Q: What does HSE06-D3(BJ)//r2SCAN+rVV10 give for the reaction O-TaCl3(OH)* + H2O → O-TaCl2(OH)2* + HCl (co-reactant's ligand exchange; following O-H* + TaCl5 → O-TaCl4* + HCl and then O-TaCl4* + H2O → O-TaCl3(OH)* + HCl; the grafted Ta is bonded to one O and one OH of the surface) on SiO₂(101) (α-cristobalite, 4.9 single silanols/nm²) (computational cell spanning 1.63 nm^2)?
A: The computed electronic gap of the thin slab model with its surface states prior to the reaction step is 4.96 eV, the highest occupied level of the slab relative to the vacuum level before the reaction is -8.69 eV, the energy of the slab's lowest unoccupied state relative to the vacuum level before reaction is -3.73 eV, the computed electronic gap of the thin slab model with its surface states following the reaction and release of any volatile product is 5.25 eV, the post-reaction HOMO level of the slab relative to E_vac (any gaseous by-product removed) is -8.54 eV and the E_LUMO − E_vac of the slab after reaction, with any gaseous byproduct removed is -3.29 eV.

Task: estimate the r2SCAN+rVV10 result for 6-atom Mn cluster on clean Si(100), p(2×2) asymmetric-dimer reconstruction (most stable structure located, not reacted with the substrate) (remark: this method missed its lab check; an atom lies within the surface; the intact adatom is only metastable; the flat form isn't level).
Answer: energy gain per atom on clustering of isolated adatoms (positive if clustering is favorable) 0.26 eV